Computed values

Crystal & Space group & Functional & Remark & ω_max(Γ) [cm⁻¹] \\
\hline
tetragonal Co4FeGa5 & P4/mmm & PET-OMat-S (machine-learned potential) & without LO-TO splitting & 259 \\